Calculated properties

Calculations on P in place of one Si atom in the top plane of the Mo/Si-terminated tetragonal MoSi2(110) surface with rev-vdW-DF2 (remark: this method missed its lab check on pure metals) yield a substitution energy (P taken from gaseous PH3 minus 3/2 H2, Si returned to solid Si) of -0.47 eV and a segregation energy (from the like site 4.5 Å deep, negative if this site is favored) of -0.24 eV.